{"compound": "TaZrBa2O6", "space_group": "Fm-3m", "method": "HSE06", "DOS near E_F (about ±0.4 eV) [states/eV per atom]": 0.171, "Hill-averaged shear modulus G_H [GPa]": 93.45, "Young's modulus E in the Hill approximation [GPa]": 238.8, "stiffness matrix element C11 [GPa]": 344.7, "stiffness matrix element C12 [GPa]": 95.96, "stiffness matrix element C44 [GPa]": 77.08}